First-principles data

Na4 O5 W1 in I4, tetragonal | GGA-PBE | V/N: 13.2 Å^3/atom
NaBaFeH7 in P-421m, no spin | r²SCAN | V/N: 11.0 Å^3/atom